At the r²SCAN level, Ag3NO4 (P-43m) shows a DOS within ~0.2 eV of EF of 0.069 states/eV per atom. According to BEEF-vdW, InGa3BP5 (R3m) (-0.75% biaxial strain in the (11-20) plane) has a calculated direct gap Eg,dir of 0.200 eV. According to LDA, RbMgP (P4/nmm) has a calculated Eg of 1.61 eV. According to PET-OMat-S (machine-learned potential), Ni9Ru2As (P4/mmm) has a bulk modulus B0 of 190 GPa.